Simulation summary

## α-cristobalite SiO₂(101) with a single-silanol density of 4.9 nm⁻², band of the antisymmetric C-H stretch of CH3 bonded to Al (6 modes per cell) at the reacting site after the step O-SiMe3* + [AlMe2(OiPr)]2 → O-Al2Me3(OiPr)2* + SiMe4 (earlier: SiMe3(NMe2) binds at O-H and loses NMe2 as HNMe2), 1.6 nm² cell
r²SCAN+rVV10 results
remark: such values missed their lab check in r2SCAN+rVV10; the product may have lower forms
harmonic wavenumber of the band's lowest mode: 3062 cm-1
harmonic wavenumber of the band's highest mode: 3095 cm-1
harmonic wavenumber (as seen by a field normal to the surface): 3079 cm-1
harmonic wavenumber (as seen by a field parallel to the surface): 3068 cm-1